Computed values

At the DFT-r2SCAN level, PS3U4 (No. 166) shows an energy of formation of -1.67 eV per atom.
According to r²SCAN+U, NiMoO4·H2O (No. 15) has an energy of formation of -1.52 eV per atom.